First-principles data

| Formula | Case | Theory | Remark | QTAIM charge on the reacting O atom at the transition state [e] | QTAIM charge on the reacting H atom at the transition state [e] | QTAIM charge on the reacting In atom at the transition state [e] | QTAIM charge on the reacting Cl atom at the transition state [e] |
|---|---|---|---|---|---|---|---|
| amorphous SiO2 with 4.1 OH per nm² | reaction O-H* + O-InCl2* → (O)2InCl* + HCl (later ligand exchange; following O-H* + InCl3 → O-InCl2* + HCl; the grafted In is bonded to one O and one OH of the surface), 1.45 nm² cell | r2SCAN+rVV10 | one patch of a glass that a learned potential made; the saddle may be that of another motion; charges from the smooth valence density | -1.48 | 0.36 | 1.88 | -0.30 |